DFT results

r²SCAN+rVV10 gives a rearranged form of fluorinated hexagonal La2O3(0001), with F, after adsorbing 0.8 HF per nm² (1.20 nm² cell) (remark: a rebuilt layer, which a real surface needn't reach) a valence band edge of the top half of the slab, referenced to the vacuum level of -6.06 eV and a conduction band edge of the slab's upper half on the absolute (vacuum) scale of -0.87 eV.
HSE06//r²SCAN+rVV10 predicts that initially bare rutile TiO2(110), after replacing 2.6 O per nm² by S (cell area 1.15 nm²) (remark: sensitive to the slab's thickness) has a valence band edge of the top half of the slab, referenced to the vacuum level of -7.23 eV and a conduction band edge of the slab's upper half on the absolute (vacuum) scale of -5.03 eV.